{"compound": "marcasite FeTe₂", "method": "r2SCAN shifted to the HSE06 gap", "computed onset–gap separation (E_onset − E_gap) [eV]": 0.65, "energy at which direct absorption first reaches 10 per micrometre [eV]": 1.82, "589 nm absorption coefficient due to k-conserving transitions [per μm]": 25, "theoretical maximum power conversion efficiency of a 0.5 μm thick solar cell from direct absorption [%]": 17.5}
{"compound": "Sr2CrSbO6", "space_group": "I4/m", "method": "r2SCAN+U", "electron band mass [m_e]": 0.77}
{"compound": "SrMgZn2", "space_group": "P63/mmc", "method": "DFT-r2SCAN", "spectral width of the hyperbolic regime [eV]": 0.00, "average interband contribution to Im(ε) in the 800–2500 nm range": 30}
{"compound": "B₅Ca₂H₃O₁₁", "space_group": "C2, monoclinic", "method": "r2SCAN shifted to the HSE06 gap", "energy at which direct absorption first reaches 1 per micrometre [eV]": 7.75, "computed onset–gap separation (E_onset − E_gap) [eV]": 0.38, "energy at which direct absorption first reaches 10 per micrometre [eV]": 8.60, "589 nm absorption coefficient due to k-conserving transitions [per μm]": 0.00, "theoretical maximum power conversion efficiency of a 0.5 μm thick solar cell from direct absorption [%]": 0.0}